Q: What does GGA-PBE give for Ge substituting for P (next to 3 Al and 1 Ga) in Ga2AlP2As (P3m1) (1 in 8) (remark: doubtful)?
A: The total spin moment ms of the cell is 0.048 μ_B and the largest local magnetic moment (spin contribution) is 0.009 μ_B.

Task: estimate the GGA-PBEsol result for a neutral vacancy on the Au sublattice (V_Au) (8-fold site) in Au₅Sr (P6/mmm) (36-atom simulation cell).
Answer: DOS near EF (about ±0.4 eV) 0.350 states/eV per atom

Q: What does PET-MAD-S 1.6 (machine-learned potential) give for Nb substituting for Ta (next to 6 Te) in TaSeTe (P-6m2) (1 in 8) (remark: doubtful: it includes the strain energy of another functional's geometry)?
A: The substitution energy is -0.41 eV.

Task: estimate the revPBE result for the (110) surface of RhNiAl2 (P4/mmm) (4.2 Å film).
Answer: DOS near EF (about ±0.2 eV) 0.577 states/eV per atom